Formula  Space group  System  Theory  Remark  Ionisation energy [eV]
I4InLiO12  P-1  nanosheet, layer count 1  r2SCAN+D3(BJ)  -  7.3
GaInTe3 (001)  P21/c  11.0 Å slab  GGA-PBEsol  -  5.0
AlGaP2 (001)  P21/m  19.3 Å slab  r²SCAN  -  5.0
CdHg2Te5Zn2 (010)  R3m  8.9 Å slab  r²SCAN  -  5.4
Cd2OSe  Pnma  (100) surface, 15.0 Å film  PBEsol+D3  -  5.0
Ag2AlBO4  I-4  (100) surface, 7.2 Å film  HSE  -  6.1
Al5AsP4 (010)  Cm  7.8 Å slab  TM  -  5.7
AuCuS3Se (001)  P21/m  7.6 Å slab  r2SCAN+rVV10  -  5.2
HfS2Se2Zr  C2/m  nanosheet, 5L  r2SCAN+rVV10  -  6.2
BiOsSe (010)  P21/c  12.8 Å slab  r²SCAN  -  4.6
AgGaTe2  R3m  (11-20) surface, 11.1 Å film  rMS-RPBEl  -  4.7
AcO6ScTe (11-20)  P312  10.7 Å slab  LDA  -  6.9
Mo2S3Te  C2/m  nanosheet, 3L  r2SCAN+D3(BJ)-ATM  doubtful  4.5
GaIn2Se2Te  -  nanosheet  HSE  doubtful  6.0
Ga2Al2NP3  Cm  (010) surface, 3.7 Å film  TASK  -  6.2
Cl6NaRb2Rh (10-10)  P-3m1  18.0 Å slab  mBEEF  -  5.9
LuBiO4  C2/c  (010) surface, 16.4 Å film  PBEsol+D3(BJ)  -  7.0
S2SeSn6Te3 (010)  C2/m  12.9 Å slab  LDA  -  4.7
Br3CsIn (010)  P-1  7.5 Å slab  LDA  -  5.9
HgSe2TeZn2 (11-20)  P3m1  8.4 Å slab  HSE  -  6.0
alpha-Ga2O3 (11-20)  -  7.5 Å slab  r2SCAN+rVV10  -  7.4
Cd2Zn3S2Se3  R3m  (11-20) surface, 4.0 Å film  HSE  -  6.5
Mg2S4SeZn3 (100)  Imm2  7.8 Å slab  r²SCAN  -  6.3
Al2As3Ga (11-20)  P3m1  6.0 Å slab  PBEsol+D3(BJ)  -  5.3
MgAg2TeSe4  Imma  (110) surface, 5.6 Å film  v2-sregTM  -  5.0
TiSn3S2Se6  -  sheet  HLE17  -  7.5
CoTeMoO6  P21212  sheet, 2 layers  r2SCAN+rVV10  not the ground state  6.5
S4Se2TiZr2  Cm  nanosheet, 2L  LDA  doubtful  6.0
CrInS3  Cmc21  nanosheet, 2L  HSE12s  -  6.8
Ba2FO3Y (100)  P4/nmm  8.7 Å slab  GGA-PBEsol  -  3.7
HfPtSe6Sn  R3  nanosheet, 3L  rVV10  -  5.8
HKSn (010)  P21/m  11.4 Å slab  HLE16  -  3.3